[HSE06-D3//r2SCAN+rVV10] SiMe2(NMe2)2 adsorbed on amorphous SiO2 with 2.1 OSiMe3 and 2.1 OH per nm², coverage 0.69 per nm², intact (remark: not checked against measurements; one small patch, and a learned potential made the glass; the surface is metastable, as it has a lower form): energy of adsorption, negative when adsorption is favorable = -0.77 eV